{"formula": "C4 Hf5 Ta1", "sg": "C2/m, no. 12", "xc": "r2SCAN meta-GGA", "total magnetic moment per atom [Bohr magnetons per atom]": 0.00}
{"formula": "Be2 Cu1 Gd1 Hg16 Se20", "sg": "P-4, no. 81", "xc": "r2SCAN+rVV10", "remark": "the magnetic order is undecided", "total magnetic moment per atom [Bohr magnetons per atom]": 0.17}
{"formula": "Ga4 Mn3 Zn1", "sg": "P4/mmm, no. 123", "xc": "r2SCAN meta-GGA", "total magnetic moment per atom [Bohr magnetons per atom]": 0.00}
{"formula": "Ca4 O9 V2", "sg": "P21/c, no. 14", "xc": "r2SCAN meta-GGA", "total magnetic moment per atom [Bohr magnetons per atom]": 0.00}